DFT results

Calculations on tetragonal BaPt₂GeSi (space group P4/nmm, No. 129) with DFT-r2SCAN yield a L* value of 82, a CIELAB a* (+ red, − green) of -3, a CIELAB b* of 9 and a CIELAB chroma of 10.
Calculations on orthorhombic LaCuAs₂ (space group Fmm2, No. 42) with DFT-r2SCAN yield a L* value of 73, a CIELAB a* (+ red, − green) of -2, a CIELAB b* of -1 and a CIELAB chroma of 2.
With DFT-r2SCAN, we obtain for trigonal Cu₂Al (space group P3̄m1, No. 164) a L* value of 75, a CIELAB a* (+ red, − green) of -5, a CIELAB b* of -7 and a CIELAB chroma of 8.
Calculations on Sr2Pt4In3Bi (space group P-4m2) with DFT-r2SCAN yield a L* value of 83, a CIELAB a* (+ red, − green) of 3, a CIELAB b* of 12 and a CIELAB chroma of 12.
Calculations on MgPtZn2 (space group Pnma) with DFT-r2SCAN yield a L* value of 83, a CIELAB a* (+ red, − green) of 1, a CIELAB b* of 4 and a CIELAB chroma of 4.
With DFT-r2SCAN, we obtain for orthorhombic NiPd₄Au (space group Pmmm, No. 47) a L* value of 84, a CIELAB a* (+ red, − green) of 1, a CIELAB b* of 4 and a CIELAB chroma of 4.
With r²SCAN+U, we obtain for tetragonal FePtO₄ (space group I4₁md, No. 109) a L* value of 58, a CIELAB a* (+ red, − green) of -8, a CIELAB b* of -1 and a CIELAB chroma of 8.
With DFT-r2SCAN, we obtain for Sr2Pd (space group Pnma) a L* value of 76, a CIELAB a* (+ red, − green) of 3, a CIELAB b* of 13 and a CIELAB chroma of 13.
With DFT-r2SCAN, we obtain for Sc3IrAu2 (space group P4/mmm) a L* value of 68, a CIELAB a* (+ red, − green) of 11, a CIELAB b* of 13 and a CIELAB chroma of 17.
Calculations on cubic Ni₆Al₂B (space group Fm3̄m, No. 225) with DFT-r2SCAN yield a L* value of 80, a CIELAB a* (+ red, − green) of 4, a CIELAB b* of 10 and a CIELAB chroma of 11.
With DFT-r2SCAN, we obtain for tetragonal Zr₃Pd₂Zn (space group P4mm, No. 99) a L* value of 79, a CIELAB a* (+ red, − green) of 1, a CIELAB b* of 1 and a CIELAB chroma of 1.
With DFT-r2SCAN, we obtain for tetragonal SrAuSi₃ (space group I4mm, No. 107) a L* value of 78, a CIELAB a* (+ red, − green) of -2, a CIELAB b* of 0.00 and a CIELAB chroma of 2.
Calculations on YNiGe3 (space group I4mm) with DFT-r2SCAN yield a L* value of 82, a CIELAB a* (+ red, − green) of 1, a CIELAB b* of 1 and a CIELAB chroma of 1.
Calculations on tetragonal Rb₅Au₂Te (space group I4/mcm, No. 140) with DFT-r2SCAN yield a L* value of 50, a CIELAB a* (+ red, − green) of -11, a CIELAB b* of -16 and a CIELAB chroma of 20.
Calculations on orthorhombic BaMg₂Sn₄ (space group Immm, No. 71) with DFT-r2SCAN yield a L* value of 78, a CIELAB a* (+ red, − green) of -2, a CIELAB b* of -5 and a CIELAB chroma of 5.
Calculations on monoclinic VAl₁₃ (space group C2/m, No. 12) with DFT-r2SCAN yield a L* value of 90, a CIELAB a* (+ red, − green) of 0.00, a CIELAB b* of 0.00 and a CIELAB chroma of 0.00.
Calculations on tetragonal Ti₂Ni₂Sn (space group P4₂/mnm, No. 136) with DFT-r2SCAN yield a L* value of 80, a CIELAB a* (+ red, − green) of 2, a CIELAB b* of 2 and a CIELAB chroma of 3.
Calculations on orthorhombic Ca₂Ag₃Ge (space group Fmmm, No. 69) with DFT-r2SCAN yield a L* value of 81, a CIELAB a* (+ red, − green) of 5, a CIELAB b* of -1 and a CIELAB chroma of 5.
With DFT-r2SCAN, we obtain for monoclinic Y₃Pt₂Sn₄ (space group C2/m, No. 12) a L* value of 73, a CIELAB a* (+ red, − green) of 2, a CIELAB b* of 1 and a CIELAB chroma of 2.
Calculations on monoclinic Y₆SbSe₅ (space group C2/m, No. 12) with r²SCAN+rVV10 yield a L* value of 55, a CIELAB a* (+ red, − green) of 35, a CIELAB b* of 13 and a CIELAB chroma of 37.
Calculations on trigonal Nb₄Ga₂CN (space group P3̄m1, No. 164) with DFT-r2SCAN yield a L* value of 77, a CIELAB a* (+ red, − green) of 3, a CIELAB b* of -1 and a CIELAB chroma of 3.
With r²SCAN+rVV10, we obtain for monoclinic SrRhBi (space group P2₁/c, No. 14) a L* value of 74, a CIELAB a* (+ red, − green) of 1, a CIELAB b* of 5 and a CIELAB chroma of 5.
Calculations on NdAgAs2 (space group Pnma) with DFT-r2SCAN yield a L* value of 74, a CIELAB a* (+ red, − green) of 0.00, a CIELAB b* of -1 and a CIELAB chroma of 1.
Calculations on monoclinic CdPdBr₅ (space group C2/c, No. 15) with r²SCAN+rVV10 yield a L* value of 61, a CIELAB a* (+ red, − green) of -1, a CIELAB b* of 17 and a CIELAB chroma of 17.